Simulation summary

| compound | symmetry | theory | imaginary dielectric function ε2 (interband only) at 0.5 eV | imaginary dielectric function ε2 (interband only) at 0.75 eV | imaginary dielectric function ε2 (interband only) at 1 eV | imaginary dielectric function ε2 (interband only) at 1.25 eV | imaginary dielectric function ε2 (interband only) at 1.5 eV | imaginary dielectric function ε2 (interband only) at 2 eV |
|---|---|---|---|---|---|---|---|---|
| Sc2Hf2N3 | C2/m | r2SCAN meta-GGA | 54 | 33 | 26 | 20 | 16 | 18 |